alpha-WP<sub>2</sub>, Al<sub>W</sub> center, 1 out of 12 | DFT (r2SCAN) | lattice constant a 8.534 Å | lattice constant b 3.218 Å | lattice constant c 7.432 Å | mean distance from the doped site to its 11 nearest neighbours 2.741 Å | change in volume per atom 0.786 %
LuVO<sub>4</sub> (space group Cmcm) | DFT (r2SCAN) | lattice constant a 5.764 Å | lattice constant b 8.595 Å | lattice constant c 6.924 Å
TiRuPtAl (space group P4mm) | DFT (r2SCAN) | lattice constant a 3.142 Å | lattice constant c 5.852 Å
double perovskite Ba<sub>2</sub>EuSbO<sub>6</sub>, La<sub>Ba</sub> center, 1 out of 8 | DFT (PBEsol) | lattice constant a 8.480 Å | mean distance from the doped site to its 12 nearest neighbours 2.880 Å | change in volume per atom 0.108 %
BaHfN<sub>2</sub> (space group P4/nmm), Ti<sub>Hf</sub> center, 1 out of 8 | DFT (r2SCAN) | lattice constant a 4.115 Å | lattice constant c 8.350 Å | mean distance from the doped site to its 5 nearest neighbours 2.064 Å | change in volume per atom -1.330 %
SrRu<sub>2</sub>IrGa<sub>4</sub> (space group R-3m) | DFT (r2SCAN) | lattice constant a 4.214 Å | lattice constant c 27.80 Å
CaRuPtSi<sub>2</sub> (space group I-4m2), Al<sub>Si</sub> center, 1 out of 10 | DFT (r2SCAN) | lattice constant a 4.113 Å | lattice constant c 10.06 Å | mean distance from the doped site to its 5 nearest neighbours 2.485 Å | change in volume per atom 1.047 %
hcp In (space group P63/mmc) | DFT (PBEsol) | lattice constant a 3.307 Å | lattice constant c 5.433 Å | density 7.410 g/cm³ | mean distance to the nearest neighbour 3.307 Å | mean distance from In to its 12 nearest neighbours 3.314 Å [measured: In (A6, I4/mmm): density = 7.31 g/cm³ (298 K)]
TiCo<sub>2</sub>Pt (space group P4<sub>2</sub>/mmc) | DFT (PBEsol) | lattice constant a 3.666 Å | lattice constant c 7.385 Å
CaIrAu (space group Imma) | DFT (r2SCAN) | lattice constant a 5.307 Å | lattice constant b 5.638 Å | lattice constant c 7.731 Å | density 12.33 g/cm³ | mean distance to the nearest neighbour 2.835 Å | mean distance from Au to its 12 nearest neighbours 2.975 Å
H<sub>2</sub>MnP<sub>2</sub>O<sub>7</sub> (space group C2/c), Ge<sub>P</sub> center, 1 out of 8 | DFT (r2SCAN) | lattice constant a 7.089 Å | lattice constant b 7.811 Å | lattice constant c 9.459 Å | mean distance from the doped site to its 4 nearest neighbours 1.746 Å | change in volume per atom -0.581 %
La<sub>2</sub>Au<sub>3</sub>GaAl<sub>4</sub> (space group C222), Y<sub>La</sub> center, 1 out of 6 | DFT (r2SCAN) | lattice constant a 6.203 Å | lattice constant b 6.231 Å | lattice constant c 10.57 Å | mean distance from the doped site to its 16 nearest neighbours 3.374 Å | change in volume per atom -1.091 %
Mn<sub>3</sub>ZnC (space group Pm-3m), P<sub>C</sub> center, doped with 25% phosphorus | DFT (PBEsol) | lattice constant a 3.865 Å | mean distance from the doped site to its 6 nearest neighbours 2.066 Å | change in volume per atom 6.640 %
Sr<sub>2</sub>Rh<sub>4</sub>CuSb<sub>3</sub> (space group P-4m2) | DFT (r2SCAN) | lattice constant a 4.411 Å | lattice constant c 10.75 Å
Sc<sub>3</sub>CAs (space group Cmcm), La<sub>Sc</sub> center (14-fold site), doped with 8.33% lanthanum | DFT (r2SCAN) | lattice constant a 3.568 Å | lattice constant b 11.30 Å | lattice constant c 8.937 Å | mean distance from the doped site to its 2 nearest neighbours 2.505 Å | change in volume per atom 4.013 %
Hf3PdNiAuAl3 (space group P3) | DFT (r2SCAN) | lattice constant a 6.775 Å | lattice constant c 3.849 Å